DFT results

Within r2SCAN+rVV10, YAgTe2 [Amm2] is found to have a density of states at the Fermi energy of 0.18 per eV per atom.

Within r2SCAN meta-GGA, In1 Mg1 Rh4 Sc2 [R-3m] is found to have a 400–700 nm absorption cross section per volume of a sphere in water in the small-particle limit of 20 μm²/μm³ and a 700–1350 nm absorption cross section per volume of a sphere in water in the small-particle limit of 5.0 μm²/μm³.

Ba1 La2 O5 Ti1 [Immm] was studied in r2SCAN+U, where its logarithmic volume derivative of the magnetic moment equals 0.99 and its modulus of hydrostatic compression equals 126 GPa.

Within r2SCAN meta-GGA, LiCuMgF6 [P42nm] is found to have a hole eff. mass (c direction) of 32 m_0.